Simulation summary

We ran r2SCAN on Ta3W2Fe in P4/mmm and found that its absolute value of the spin moment μS at the Fe site (SOC included) is 1.75 Bohr magnetons.

When Fe₂Sc₂O₇ in Fd3̄m is calculated with r2SCAN+U, the saturation magnetisation μ_0M_s is 0.82 T and the spin polarization at EF is 100 %.

We ran r2SCAN on LaIr₆Ge₄ in P6̄m2 and found that its absorptive part of the interband relative permittivity at 3 eV is 18 and its absorptive part of the interband relative permittivity at 5 eV is 10.

When KHoBeF₆ in P2₁/m is calculated with r2SCAN (remark: 4f levels left out), the band-gap shift per unit pressure is 85.3 meV/GPa, the calculated ∂Eg/∂(ln V) is -4.33 eV, the calculated rate of change of the minimum vertical gap with the natural logarithm of volume is -5.45 eV and the bulk modulus B is 50.7 GPa.